P21/m Ta2Se3(10-1) on P42/nmc HfO2(100) was studied in r2SCAN+rVV10 (remark: this method failed a lab check: work of separation), where its W_sep equals 0.72 J m⁻².

the Ga2AsP(112) [P-4m2] [zincblende (110)]/Si(110) [Fd-3m] interface, coincidence cell 2 was studied in r2SCAN+rVV10 with HSE06 band edges (remark: not checked against measurements), where its VBO (Ga2AsP − Si) equals -0.02 eV and its CBO (Ga2AsP − Si) equals 0.62 eV.

the MnTe(0001) [P6_3/mmc]/BaSe3(100) [P-42_1m] interface was studied in r2SCAN+rVV10 with HSE06 band edges, where its VBO (MnTe − BaSe3) equals 1.33 eV and its CBO (MnTe − BaSe3) equals 0.54 eV.

a-Mg0.6Hf0.4O1.4 on a 4H-SiC substrate was studied in r2SCAN with hybrid band edges (remark: a learned potential made the glass), where its valence band offset (VBO, barrier for holes) equals 2.616 eV.